Q: What does r²SCAN give for Ca$_{2}$ScPt$_{3}$Si$_{4}$ (space group P$\bar{4}$m2)?
A: The R at λ = 450 nm is 51 %, the R at λ = 550 nm is 50 %, the R at λ = 633 nm is 55 % and the R at λ = 650 nm is 53 %.

Q: What does r2SCAN+rVV10 give for CsLi$_{3}$Pb$_{4}$Cl$_{12}$ (space group Im$\bar{3}$)?
A: The mean atoms-in-molecules (AIM) basin volume for Cs is 38.3 Å3, the mean atoms-in-molecules (AIM) basin volume for Li is 4.4 Å3, the mean atoms-in-molecules (AIM) basin volume for Pb is 23.8 Å3 and the mean atoms-in-molecules (AIM) basin volume for Cl is 34.8 Å3.

Task: estimate the r²SCAN result for Ba2MgZn4In3 (space group P-4m2).
Answer: interband imaginary permittivity ε″ at 0.5 eV 48, interband imaginary permittivity ε″ at 0.75 eV 33, interband imaginary permittivity ε″ at 1 eV 25, interband imaginary permittivity ε″ at 1.25 eV 21, interband imaginary permittivity ε″ at 1.5 eV 18 and interband imaginary permittivity ε″ at 2 eV 20

Q: What does r²SCAN give for FeIr$_{2}$ (space group C2/m)?
A: The B$_{0}$ is 281 GPa.